r2SCAN gives GaAs (F-43m) with Si on 6.25% of the As sites (1.4×10²¹ cm⁻³) (periodic array of neutral dopants, at the undoped r2SCAN lattice, no spin-orbit coupling) (remark: not checked against measurements) an energy of the conduction valley at L relative to the band edge (undoped host) of 0.411 eV and a change on doping in the energy of the conduction valley at L relative to the band edge of -0.076 eV.
LAK on r2SCAN geometries gives SiGe (F-43m) with B on 1.56% of the Ge sites (3.7×10²⁰ cm⁻³) (ordered alloy, periodic array of neutral dopants, at the undoped r2SCAN lattice, no spin-orbit coupling) (remark: not checked against measurements) an energy of the conduction valley at L relative to the band edge (undoped host) of 0.451 eV and a change on doping in the energy of the conduction valley at L relative to the band edge of -0.013 eV.